r2SCAN gives H at an interstitial site in low-density amorphous InGaZnO4, ρ = 4.75 g cm⁻³ (-1 charge state, H–Ga bond length 1.56 Å, shortest H···O distance 2.65 Å) (remark: a learned potential made the glass; this method's wavenumbers just missed their lab check) a highest H vibrational frequency in the harmonic approximation of 1916 cm-1 and a Bader charge of H of -0.38 e.